First-principles data

## FeZn₇ intermetallic (Fm3̄m, #225)
r2SCAN meta-GGA results
maximum local magnetic moment: 2.75 Bohr magnetons
magnetic polarization J: 0.27 T
Fermi-level spin polarization magnitude: 0.00 %
magnetic energy difference ΔE = E_other − E_FM (lowest-energy other order): 11 meV per magnetic atom